First-principles data

Calculations on ordered AlAs₀.₅Sb₀.₅ [P3m1, no. 156] (under biaxial strain of +0.5% in the (0001) plane) with TM yield a theoretical smallest direct gap of 0.545 eV.
With r2SCAN meta-GGA, we obtain for BaP [Immm, no. 71] a theoretical smallest direct gap of 0.740 eV.
With HISS, we obtain for In₄AlP₄As [I-4m2, no. 119] (pressurized to 1 GPa) a theoretical smallest direct gap of 2.087 eV.
Calculations on Mg₄SSe₂Te [P-4m2, no. 115] (uniaxial strain ∥ [110]: +0.8%) with HSE06 hybrid DFT yield a theoretical smallest direct gap of 3.024 eV.
Calculations on In5AlP6 [P3m1] with M06 yield a theoretical smallest direct gap of 1.942 eV.
Calculations on CaMg₂H₆ [P4/mmm, no. 123] (constrained to the SrMg₂H₆ lattice) with PBE0 yield a theoretical smallest direct gap of 4.216 eV.
Experiment gives unstrained MgTe (zincblende, F-43m) a band gap of 3.4 eV (direct, low temperature). With HSE06 hybrid DFT, we obtain for NiAs-type MgTe [P63/mmc] (+1.5% biaxial strain in the (0001) plane, other dimensions held) a theoretical smallest direct gap of 2.361 eV.
Calculations on β-oxalic acid (C₂H₂O₄) (pressurized to 1 GPa) with HSE06+D3(BJ) yield a theoretical smallest direct gap of 5.265 eV.